Simulation summary

amorphous Si3N4 with 4.3 NH2 and 4.3 NH per 100 Å² of surface, tris(dimethylamino)(methyl)silane adsorbed, surface cell area 1.16 nm², p = 10 Pa; transition-state theory on r²SCAN+rVV10 (remark: not checked against measurements; one patch of a glass that a learned potential made; the slab has a lower form); log10 of the equilibrium fractional coverage by the intact molecule, ignoring reactions (250 °C): -7.5
a-Al2O3 slab with 7.2 surface OH per nm², MoO2Cl2 adsorbed on a full inhibitor layer of chlorotrimethylsilane (bound by SiMe3Cl + H* → SiC3H9* + HCl; 2.7 per nm²), less one molecule per cell,, surface cell area 1.11 nm², p = 10 Pa; transition-state theory on HSE06-D3(BJ)//r²SCAN+rVV10 (remark: not checked against measurements; one patch of a glass that a learned potential made; the slab has a lower form; with estimated vibrations); log10 of the equilibrium fractional coverage by the intact molecule, ignoring reactions (400 °C): -4.8
bare W(110), MoF6 adsorbed on a full inhibitor layer of acetylacetone (enol) (bound by Hacac → C5H7O2* + ½ H2; 2.7 per nm²), 1.48 nm² cell, gas at 10 Pa; transition-state theory on optB88-vdW//r²SCAN+rVV10 (remark: not checked against measurements; each molecule is taken to wait as the bound ion; it binds more strongly between the inhibitors; the adsorbed precursor is ionized, so this holds only at about one per cell; with estimated vibrations); log10 of the equilibrium fractional coverage by the intact molecule, ignoring reactions (400 °C): -2.0
amorphous SiO2 with 4.1 OH per nm², (1,3-cyclohexadiene)(p-cymene)ruthenium adsorbed, 1.45 nm² cell, gas at 10 Pa; transition-state theory on rev-vdW-DF2//r²SCAN+rVV10 (remark: not checked against measurements; one patch of a glass that a learned potential made; the slab has a lower form); log10 of the equilibrium fractional coverage by the intact molecule, ignoring reactions (250 °C): -5.4
bare Ru(0001), tricarbonyl(2,3-dimethylbutadiene)ruthenium adsorbed on a full inhibitor layer of acetylacetone (enol) (bound by Hacac → C5H7O2* + ½ H2; 2.5 per nm²), 1.57 nm² cell, gas at 10 Pa; transition-state theory on optB88-vdW//r²SCAN+rVV10 (remark: not checked against measurements; it binds more strongly between the inhibitors; rates may be too high at low temperature; with estimated vibrations); log10 of the equilibrium fractional coverage by the intact molecule, ignoring reactions (250 °C): -6.3